Computed values

r2SCAN predicts that Sn3Hg3Se4Te2 (No. 12) has a density of 7.835 g/cm³, a mean distance to the nearest neighbour of 2.912 Å, a lattice constant a of 13.19 Å, a lattice constant b of 6.067 Å, a lattice constant c of 8.462 Å and a β of the conventional cell of 106.8 °.

vdW-DF-cx gives Ti4C2PSe (P-6m2) (remark: doubtful: it includes the strain energy of another functional's geometry) an energy of formation of -1.1 eV/atom.

r2SCAN predicts that Ba3Ge2Si2 (No. 71) has a lattice constant a of 4.192 Å, a lattice constant b of 5.093 Å, a lattice constant c of 19.25 Å, a density of 4.958 g/cm³, a mean distance to the nearest neighbour of 2.884 Å and a shortest distance from Si to its first shell of neighbours of 2.415 Å.

EAM (force field) gives Al6WTi (No. 12) (under uniaxial strain of -0.5% in the [100] direction) (remark: doubtful: it relaxed to a cell whose proportions differ from the given one's by over 8%) an energy relative to the unstrained cell of 0.079 meV/atom and a uniaxial stress, positive in tension of -0.317 GPa.